Calculated properties

Q: What does Boltzmann equation in r2SCAN, with Nb's mass set to 45 give for wolframite-type scandium orthoniobate (temperature: 300, mass of: Nb, mass: 45.0)?
A: The coherence fraction κC/(κP + κC) at 300 K from r2SCAN BTE calculations with one element's mass modified is 6.00 %, the four-phonon scattering fraction for heat-carrying modes at 300 K from the Boltzmann transport equation with r2SCAN and an altered atomic mass for one element is 4.1 %, the mean free path above which phonons carry half of the heat at 300 K (Boltzmann transport equation, r²SCAN, altered mass for one element) is 20.3 nm, the lattice thermal conductivity along the a axis at 300 K from the Boltzmann transport equation in r2SCAN with the atomic mass of one element changed is 9.60 W m⁻¹ K⁻¹, the κl,b (300 K, BTE, r2SCAN, mass substitution on one element) is 6.57 W m⁻¹ K⁻¹ and the r²SCAN Boltzmann transport lattice thermal conductivity κ_lat along c at 300 K with an artificial mass for one element is 11.38 W m⁻¹ K⁻¹.

Task: estimate the r2SCAN+U result for NiLiAsO4 (Imma, no. 74).
Answer: magnetization M 0.00 μB per atom

Q: What does HSE06 give for dysprosium indate (Pnma, no. 62) (remark: 4f levels left out)?
A: The calculated min. direct gap is 4.26 eV and the calculated band gap with SOC is 4.25 eV.

Task: estimate the r2SCAN+rVV10 result for Pt3YGe (P4mm, no. 99).
Answer: majority-minus-minority spin polarisation of the current 0.00 %, RMS Fermi velocity vF,rms 6.22 10⁵ m/s, smallest principal plasma frequency 4.39 eV, ρ0λ 14.0 10⁻¹⁶ Ω m², ρλ figure of merit along the optimum axis 10.2 10⁻¹⁶ Ω m² and worst-axis ρλ product 17.1 10⁻¹⁶ Ω m²

Q: What does r2SCAN+rVV10 give for Sc5GeTe4 (R-3m, no. 166)?
A: The magnetization M is 0.00 μB per atom.

Task: estimate the derived from AMSET without the carriers' screening of phonons (r2SCAN's bands fitted to HSE06's, with spin-orbit coupling), and from the phonons' Boltzmann equation (r2SCAN+rVV10) result for NbKSe2 (P6_3/mmc, no. 194).
Answer: p-type zT_max at 600 K with κ_lat extrapolated from 300 K 0.366

Task: estimate the r2SCAN result for the (100) surface of AlCo6Fe5 (Immm, no. 71).
Answer: surface energy per unit area 2.66 J/m²

Q: What does r2SCAN+rVV10 give for MoYN3 (C2/c, no. 15)?
A: The mass density is 5.25 g/cc, the energy above the convex hull of competing phases is -34 meV atom⁻¹ and the cohesive energy is 6.10 eV per atom.

Task: estimate the r2SCAN result for an isolated Al solute atom in Cu6Li (R-3, no. 148).
Answer: solution energy of Al on the Cu site -0.72 eV, solution energy of Al on the Cu site at saturation 0.17 eV and Al_Cu defect relaxation volume ΔV_rel 2.8 Å3

Q: What does perturbation theory (r2SCAN) give for PtK2Se2 (Immm, no. 71)?
A: The electronic dielectric constant supplied to AMSET is 5.6.

Q: What does r2SCAN+rVV10 give for the (011) surface of Ba3Pb2B3O9Cl (C222_1, no. 20) (remark: perhaps lowered by a distortion)?
A: The surface energy per unit area is 0.79 J/m².

Q: What does r2SCAN, for the best-conducting or the mean polarisation give for θ-Ni2Si (P63/mmc) (remark: above a zero of ε1 at 2.80 eV that is too damped to count)?
A: The energy of the lowest-lying plasmon mode for the most conducting or the mean polarization is 19.81 eV.